We ran HSE06 hybrid DFT on Au4Ge (space group P4/nbm) and found that its enthalpy of formation is 0.1 eV per atom.